crystal & theory & remark & result \\
\hline
HfRe in contact with a-ZrO$_2$ & r²SCAN with HSE06 band edges & a learned potential made the glass; doubtful & hole barrier 4.22 eV \\
CaFI/PtSSe bilayer & HSE06 with r²SCAN's spin-orbit shift & - & calculated lower sheet's gap 2.11 eV; calculated upper sheet's gap 5.25 eV \\
Ge(100) contacted by Rh$_2$Ge & r²SCAN with HSE06 band edges & - & electron barrier 0.669 eV; hole barrier -0.0163 eV \\
Ag(111) (Fm$\bar{3}$m)/Y$_3$TaO$_7$(110) (C222$_1$) interface & r²SCAN+rVV10 with HSE06 band edges & this method failed a lab check: a barrier's change between two metals on one substrate & electron barrier 1.57 eV; hole barrier 3.50 eV \\
F-43m ZnTe(110) on Fd-3m La2Hf2O7(110) & r²SCAN+rVV10 & - & work of separation 0.471 J/m²; shortest distance across 1.92 Å; interface dipole 1.13 eV \\
junction between Ba$_{0.5}$Pb$_{0.5}$HfO$_3$ and Sr$_{0.5}$Pb$_{0.5}$HfO$_3$, coherently strained to (001)-oriented Sr$_{0.5}$Pb$_{0.5}$HfO$_3$ & a dielectric-dependent hybrid with spin–orbit coupling & - & hole barrier from the first layer into the second -0.285 eV; calculated first layer's gap 4.37 eV; calculated second layer's gap 4.27 eV \\
LiAlSi(110) (F$\bar{4}$3m) grown on CuInSe$_2$(110) (I$\bar{4}$2d) & r²SCAN+rVV10 with HSE06 band edges & - & valence offset (film less substrate) 0.993 eV; conduction offset (film less substrate) 0.715 eV \\
HoMg(110) (Pm$\bar{3}$m) on BaMg$_2$Bi$_2$(0001) (P$\bar{3}$m1) & r²SCAN+rVV10 & this method failed a lab check: work of separation & work of separation 1.21 J/m² \\
Mg$_2$PN$_3$(100) (Cmc2$_1$) on BeO(0001)B (P6$_3$mc), fit 2 & r²SCAN+rVV10 & - & work of separation 2.15 J/m²; shortest distance across 1.56 Å; interface dipole -0.221 eV \\
Pm-3n Mo3Ga(100) on I4/mcm Ta5Ge3(110), fit 2 & r²SCAN+rVV10 & - & work of separation 4.73 J/m²; shortest distance across 2.52 Å; contact potential 0.0660 eV \\
Dy(10$\bar{1}$0) (P6$_3$/mmc) on ZnSe(100) (F$\bar{4}$3m) & r²SCAN+rVV10 & - & shortest distance across 2.81 Å; interface dipole -2.39 eV \\
Sr$_2$Ge(100) (Pnma) on SiO$_2$(10$\bar{1}$0) (P3$_2$21) & r²SCAN+rVV10 & - & shortest distance across 2.40 Å \\
Ni$_3$Ge(111) (Pm$\bar{3}$m)/Bi$_2$Se$_3$(0001) (R$\bar{3}$m) interface & r²SCAN+rVV10 with HSE06 band edges & this method failed a lab check: a barrier's change between two metals on one substrate & hole barrier 1.07 eV \\
I41/amd Sn(101) on Pnnm PtGe2(110) & r²SCAN+rVV10 & - & work of separation 1.23 J/m²; shortest distance across 2.71 Å; contact potential 0.0681 eV \\
ZnSe(100) (F$\bar{4}$3m) grown on BiOCl(001) (P4/nmm) & r²SCAN+rVV10 with HSE06 band edges & - & valence offset (film less substrate) 2.74 eV; conduction offset (film less substrate) 1.72 eV \\
I-42d MgGeP2(001) on C2/m Al2O3(100) & r²SCAN+rVV10 with HSE06 band edges & - & valence offset (film less substrate) 2.77 eV; conduction offset (film less substrate) -1.78 eV \\